| Formula | Space group | Theory | Remark | Magnetization M [μ_B/atom] |
|---|---|---|---|---|
| ScCuTe2 | I-42d | r²SCAN+rVV10 | - | 0.00 |
| Sn3Ti5C3 | R3m | DFT (r2SCAN) | - | 0.00 |
| EuAlGeH | P3m1 | DFT (r2SCAN) | the magnetic order is undecided | 1.75 |
| BaAg5 | P6/mmm | DFT (PBE) | - | 0.00 |
| Ga5CoHf | I4/mmm | DFT (r2SCAN) | - | 0.00 |
| ZrSrGe2O7 | C2 | DFT (r2SCAN) | - | 0.00 |
| Pd4Nd8CaBa3O20 | I4 | DFT (r2SCAN) | 4f moments left out | 0.00 |
| PbSrO2F2 | P-4m2 | DFT (r2SCAN) | - | 0.00 |